First-principles data

Crystal & Symmetry & System & Functional & Remark & Result \\
\hline
Ba₂Sr₂PbGeS₈ & Pm & - & r2SCAN meta-GGA & - & mean distance from Ge to its 4 nearest neighbours 2.220 Å; mean distance from Pb to its 4 nearest neighbours 2.455 Å \\
NbVMn₂ & P4/mmm & (110) facet, 8.3 Å thin film & DFT-LDA & doubtful: it includes the strain energy of another functional's geometry & surface energy 3.24 J/m² \\
SrPt₂CuSi₂ & P3̄m1 & Ge substitutional on Si, substitution level 1/8 & SOGGA & doubtful: it includes the strain energy of another functional's geometry & substitution energy 0.40 eV \\
Na₄Li₄HfSnO₈ & P1̄ & - & r2SCAN meta-GGA & - & median energy of the optical transitions 9.228 eV; energy of mixing from Na2Li2HfO4 and Na2Li2SnO4 in the C2/m structure 7.814 meV/atom \\